Simulation summary

Within r²SCAN+rVV10, a W atom (in F4W; bonded to 4 F, and to 3 O of the surface) of the adsorbed product of the step WF5* → WF4* + F* (earlier: WF6 dissociates at its bond to F) on bare α-Al2O3(0001) (coverage 0.73 per nm²) (remark: the product may have lower forms) is found to have a d_min(W–F) of 1.84 angstrom, a distance from W to its farthest bonded F neighbor of 2.13 angstrom, a minimum adsorbate–substrate bond length d(W–O) of 1.73 angstrom, a longest adsorbate–surface W–O bond of 2.08 angstrom and a height above the topmost non-hydrogen atom of the adsorbate-free surface of 1.4 angstrom.

Within r²SCAN+rVV10, a W atom (in F5W; bonded to 5 F, and to As of the surface) of the adsorbed product of the step WF6 → WF5* + F* on clean GaAs(110) surface (coverage 0.74 per nm²) (remark: the product may have lower forms) is found to have a d_min(W–F) of 1.83 angstrom, a distance from W to its farthest bonded F neighbor of 1.91 angstrom, an adsorbate–surface W–As bond length of 2.52 angstrom and a height above the topmost non-hydrogen atom of the adsorbate-free surface of 1.7 angstrom.